First-principles data

* SrPtSeO₆ in P312: DFT-r2SCAN lowest optical phonon at the zone centre (negative if imaginary) 125.0 cm⁻¹, mean electronic relative permittivity 4.303, long-wavelength refractive index (mean over directions) 2.074, birefringence (extraordinary less ordinary index) -0.455
* Bi2Sb4O8Se in P-1: r2SCAN+D4 volume 18.6 Å³ per atom
* Y₂Ir₃Zn in R3̄m: DFT-r2SCAN resistivity from phonons at 300 K (in the basal plane) 68.50 μΩ cm, resistivity from phonons at 300 K (along c) 44.06 μΩ cm, electron-phonon coupling constant λ 0.724, electrons' mean free path at 300 K 2.868 nm
* RhCoAl2 in Fm-3m: DFT-r2SCAN lattice constant a 5.817 Å, density 7.282 g/cm³, mean distance to the nearest neighbour 2.519 Å
* Sc3Y2GaN6 in P-6m2: DFT-HSE06 calculated band gap 2.25 eV
* BaZrSb₂O₈ in P3̄m1: DFT-PBEsol energy of formation -2.08 eV per atom
* TaNb₂Mo in Immm: DFT (LDA) density of states within about 0.2 eV of the Fermi level 0.946 states/eV per atom, mean Fermi velocity 4.741 10⁵ m/s
* MgNiO₂ in Pmmm, uniaxial [001] strain of -1.5%: DFT-PBEsol highest zone-centre vibration of the computed cell 558.5 cm⁻¹, largest spin moment on one atom 1.280 μB, energy relative to the unstrained cell 2.105 meV/atom, uniaxial stress, positive in tension -5.127 GPa